According to r2SCAN+rVV10, a surface Co atom (bonded to 9 Co, and to 2 F of the adsorbate; 0.1 Å above the adsorbate-free surface's top heavy atom) beside reacted F2 (split into 2 × F (on Co)) on bare Co(0001) (coverage 1.19 per nm²) (remark: other products may be lower) has a shortest Co-Co bond distance of 2.44 Å, a d_max(Co–Co) of 2.60 Å and a cobalt–fluorine bond distance to the adsorbate of 2.06 Å.